First-principles data

compound, symmetry, case, theory, remark, result, expt.
tetragonal magnesium manganese selenide (Mg4MnSe5), I-4, -, r2SCAN+rVV10, -, 1D u_rms(Mg) at 298 K 0.125 angstrom; 1D u_rms(Mn) at 298 K 0.125 angstrom; 1D u_rms(Se) at 298 K 0.116 angstrom, -
tetragonal copper gold tin selenide (Cu2AuSnSe4), I-42m, Mössbauer hyperfine parameters of 197Au, r²SCAN, -, quadrupole splitting ΔEQ of Au 0.19 mm/s; Vzz at the Au nucleus 1.82 ×10²¹ V/m²; ηQ(Au) 0.00, -
orthorhombic Ca2Au2Hg3 intermetallic, Cmmm, -, r²SCAN, -, Vzz at the Au nucleus 26.4 ×10²¹ V/m²; ηQ(Au) 0.36, -
GeBi2Te4/SnS heterobilayer, -, -, HSE06 with a spin-orbit shift, -, calculated bandgap of SnS 2.126 eV; calculated bandgap of GeBi2Te4 0.532 eV, -
Sc2FeIr9, P4/mmm, -, r²SCAN, -, ηQ(Sc) 0.42, -
WO3, P-421m, "F on O's site, site 4e at 0.24 0.74 0.51", r2SCAN with HSE06 band edges, "further charges may be stable; The perfect crystal gains by a distortion that a defect or a carrier set off in another calculation, so it is probably unstable at 0 K, and these numbers are for the undistorted form; Its formation energy is below zero at every Fermi level, so either the crystal takes up this defect in bulk, or a competing phase that would limit it isn't listed", trap level Et − Ev (+/0) 2.47 eV, -
Fe2NiCu, Pmmm, -, r2SCAN+SOC, -, anisotropy constant K 0.88 MJ/m³; magnetocrystalline anisotropy energy 0.084 meV per magnetic atom; magnetocrystalline anisotropy field μ₀H_A 1.4 T; magnetic hardness parameter 0.64; upper bound on (BH)_max 529 kJ/m³, -
C15 ScIr2, -, Mössbauer hyperfine parameters of 193Ir, r²SCAN, -, quadrupole splitting ΔEQ of Ir -3.48 mm/s; Vzz at the Ir nucleus -22.6 ×10²¹ V/m²; ηQ(Ir) 0.00, -
chalcopyrite AgInSe2, I-42d, -, GW (G₀W₀@r2SCAN), -, calculated band gap 1.05 eV, band gap 1.18 eV
2H-MoS2, P63/mmc, "interstitial Cr, in the growth that favours it most", r2SCAN+rVV10 with HSE06 band edges, further charges may be stable, formation energy (EF = Eg/2) 1.44 eV, -
orthorhombic yttrium platinum antimonide (Y5PtSb2), Pnma, -, r2SCAN+rVV10, -, Vzz at the Pt nucleus 20.2 ×10²¹ V/m²; ηQ(Pt) 0.55, -
orthorhombic PmTh2Pd intermetallic, Cmcm, "neutral Pm vacancy defect (VPm), Pm-rich limit", r²SCAN, ends as Th on Pm's site beside a vacancy of Th, ΔM_tot (excluding 4f moments) 0.0 μ_B, -
amorphous Sb30Ge14Se40Te16, -, -, r²SCAN, a learned potential made the glass, static k value 23.372, -
monoclinic barium silver bismuth selenide (BaAgBiSe3), P2_1/m, -, r2SCAN+SOC, "The undoped crystal's own electrons and holes change the coefficient by 10 μV/K or more up to 10¹⁸ per cm³ at 600 K and up to 10¹⁹ at 900 K, and the second set's often at heavier doping and lower temperature too. Those values, of which some even have their sign reversed, hang on the gap, and on giving electrons and holes the same relaxation time. r2SCAN usually makes a gap too narrow. HSE06 gives these bands a gap of 1.00 eV", "intrinsic S(300 K) along the σ_max axis -538 μV K⁻¹; Seebeck coeff. (intrinsic, 2nd most conductive direction, 300 K) -963 μV K⁻¹", -
Cmcm TlI(001) on Cmce P(010), -, -, r2SCAN+rVV10 with HSE06 band edges, this method missed its lab check, conduction band lineup (TlI measured from P) 0.81 eV, -
TaN(10-10) (P-6m2)/cubic CsPbBr3(100), -, -, r2SCAN+rVV10 with HSE06 band edges, this method failed a lab check: a barrier's change between two metals on one substrate, φBn 0.77 eV; φBp 0.03 eV, -
monoclinic strontium vanadium oxide (Sr2V2O7), C2/m, "Si incorporated on the vanadium sublattice (Si_V), defect formation energy minimized over growth conditions", r2SCAN with HSE06 band edges, further charges may be stable, defect formation energy of the 0 charge state for EF at the valence band edge 2.32 eV; defect formation energy of the -1 charge state for EF at the valence band edge 4.06 eV, -
cubic SrCa3Ni intermetallic, Pm-3m, -, r²SCAN, -, Vzz at the Sr nucleus 0.00 ×10²¹ V/m²; Vzz at the Ca nucleus -3.32 ×10²¹ V/m²; ηQ(Ca) 0.00; unsigned quadrupole coupling constant (QCC) of Ca 3.27 MHz; highest nuclear quadrupole resonance frequency of calcium 0.702 MHz; Vzz at the Ni nucleus 0.00 ×10²¹ V/m², -
rhombohedral nickel iron rhodium oxide (Ni2FeRhO6), R3, -, r2SCAN+U, -, 298 K rms displacement ⟨u_c²⟩^(1/2) of nickel atoms 0.063 angstrom; root-mean-square displacement of nickel perpendicular to the c axis at 298 K 0.060 angstrom; 298 K rms displacement ⟨u_c²⟩^(1/2) of iron atoms 0.066 angstrom; root-mean-square displacement of iron perpendicular to the c axis at 298 K 0.064 angstrom; 298 K rms displacement ⟨u_c²⟩^(1/2) of rhodium atoms 0.052 angstrom; root-mean-square displacement of rhodium perpendicular to the c axis at 298 K 0.051 angstrom, -
rhombohedral hafnium ruthenium antimonide (Hf2Ru3Sb2), R3m, -, HSE06+SOC, -, "σ/τ (undoped, 600 K) 0.00083 ×10¹⁸ per Ω m s; σ/τ (undoped, 900 K) 0.046 ×10¹⁸ per Ω m s", -
rhombohedral Cr2(CN2)3, R-3c, at T = 600 K, r²SCAN, -, cutoff frequency for 90% of the phonon heat transport 214 cm-1, -
tetragonal Hf2Co2Pt intermetallic, P4/mbm, -, r²SCAN, -, Vzz at the Pt nucleus 32.3 ×10²¹ V/m²; ηQ(Pt) 0.00, -
orthorhombic MgSeO4, Pnma, "C incorporated on the O sublattice (CO), 8d site (0.12, 0.05, 0.33)", r2SCAN with HSE06 band edges, -, N_unpaired (q = 0) 0.00, -
rhombohedral Be2(BO3)F, R-3c, at T = 300 K, r²SCAN, -, lattice contribution to the thermal conductivity 13 W m⁻¹ K⁻¹; lattice contribution to thermal conductivity in the isotopically pure limit 13 W m⁻¹ K⁻¹; polycrystalline lattice thermal conductivity (100 nm grain size) 12 W m⁻¹ K⁻¹; phonon thermal diffusivity Dph 6.1 mm²/s; heat-capacity-weighted anharmonic linewidth (% of frequency) 1.5, -